AcIrAsO [P4/nmm] was studied in r²SCAN, where its density of states at the Fermi level with spin-orbit coupling equals 0.34 per eV per atom. Within r²SCAN, Li₆Bi₂O₇ [P2₁/c] is found to have a density of states at the Fermi level with spin-orbit coupling of 0.02 per eV per atom. Within r²SCAN, HfSnS₂ [R3̄m] is found to have a density of states at the Fermi level with spin-orbit coupling of 0.46 per eV per atom. Gd₂Re₂Si₂B [C2/m] was studied in r²SCAN, where its density of states at the Fermi level with spin-orbit coupling equals 0.49 per eV per atom. Within r²SCAN, TiWCu [P4/nmm] is found to have a density of states at the Fermi level with spin-orbit coupling of 0.52 per eV per atom and a cohesive energy with SOC of 5.50 eV/atom. Within r²SCAN, FeRh₃Ir₄ [C2/m] is found to have a density of states at the Fermi level with spin-orbit coupling of 0.99 per eV per atom and a cohesive energy with SOC of 5.80 eV/atom. Hf3Zn2Al4 [C2/m] was studied in r²SCAN, where its density of states at the Fermi level with spin-orbit coupling equals 0.25 per eV per atom and its cohesive energy with SOC equals 4.36 eV/atom. Ta2SiC [P63/mmc] was studied in r²SCAN, where its density of states at the Fermi level with spin-orbit coupling equals 0.28 per eV per atom and its cohesive energy with SOC equals 7.39 eV/atom. Sc₄IrGa₃ [Pmm2] was studied in r²SCAN, where its density of states at the Fermi level with spin-orbit coupling equals 0.63 per eV per atom. Within r²SCAN, LaAu₂Ga₂ [I4/mmm] is found to have a density of states at the Fermi level with spin-orbit coupling of 0.48 per eV per atom. AuVTe₄ [P2₁/c] was studied in r2SCAN+rVV10, where its density of states at the Fermi level with spin-orbit coupling equals 0.36 per eV per atom. Within r²SCAN, MnPt₄Cu₃ [I4/mmm] is found to have a density of states at the Fermi level with spin-orbit coupling of 0.48 per eV per atom and a cohesive energy with SOC of 4.75 eV/atom.